First-principles data

| Compound | Space group | Case | Method | Remark | Result |
|---|---|---|---|---|---|
| diamond cubic silicon | Fd-3m | S at a substitutional site complexed with a N interstitial defect (S_{Si}–N_{i}), total magnetic moment 0 μB for q = +1 and 1 μB for q = 0 | DD-r2SCAN | depends on the cell's size; from an extrapolated curve; such barriers missed their lab check, and real ones can be far lower | classical activation energy for electron capture at charge +1, from the CC diagram 0.06 eV |
| gaseous Sc(OH)3 | - | name: trihydroxoscandium | PBE0-D3(BJ)//ωB97X-D3(BJ) | not checked against measurements | vertical ionization potential 10.24 eV; adiabatic IE 9.85 eV; AEA 0.31 eV; vertical electron detachment energy of the anion 0.60 eV |
| 4H-SiC | P63mc | Al on Si's site next to a vacancy of C, 4H polytype, charge 0, spin 1/2, on the hexagonal site of C and the quasi-cubic site of Si, about Cs symmetry, nucleus: Al with 3 C at 1.96 to 1.97 Å, part of the defect, 3.11 Å from the atom with the most spin | r2SCAN on HSE06 geometries | the isotropic part lacks core polarization | ²⁷Al isotropic hyperfine coupling constant -16.5 MHz; ²⁷Al anisotropic hyperfine constant b (A∥ = a + 2b) -1.57 MHz |
| interstitial H in amorphous In-Ga oxide (In:Ga = 2:1) | - | 180-atom sample no. 6 | HISS | a learned potential made the glass; the activation energy is too high, to judge by measurements | activation energy for long-range migration out of the deepest trap site, charge +1 1.51 eV |
| pair of neutral He and F atoms in vacuum | - | lowest electronic state found, relative to the separated-atom limit | scalar-relativistic MP2 | not checked against measurements | interatomic potential at 0.6 Å 24.78 eV; interatomic potential at 0.7 Å 16.34 eV; interatomic potential at 0.8 Å 11.59 eV; interatomic potential at 0.9 Å 7.997 eV; interatomic potential at 1 Å 5.388 eV; interatomic potential at 1.1 Å 3.626 eV |
| am-SiO2 with a surface OH concentration of 4.1 per nm² | - | O atom (in a molecule with no bond to the surface; bonded to H and S; donating an H bond to O) of intact adsorbed MeSO3H, 0.69 nm⁻² coverage | HSE06 ΔSCF on r2SCAN+rVV10 geometries | not checked against measurements; one small patch, and a learned potential made the glass; the surface is metastable, as it has a lower form | core-level O 1s binding-energy shift (relative to O bonded to H and S in gaseous MeSO3H) -1.15 eV |
| alpha-germanium | - | Ge vacancy complexed with an O interstitial defect (Va_{Ge}–O_{i}), lattice parameters fixed at measured values, defect charge -1, total spin 1/2, approximate point group Cs | DD-PBE0 on HSE06 geometries | probably depends on the cell's size; sensitive to the k-mesh | total spin-up minus spin-down population of the Ge atoms 0.97 electrons; total spin-up minus spin-down population of the O atoms 0.03 electrons |
| elementary step CH2NH* → CH2* + NH* over the Si termination of C49-TiSi2(021) indexed with a < c < b | - | - | r2SCAN+rVV10//rev-vdW-DF2 | the same calculation in rev-vdW-DF2 missed its lab check; the surface itself rearranges | E_TS − E_IS, with the adsorbed reactant as initial state 0.86 eV |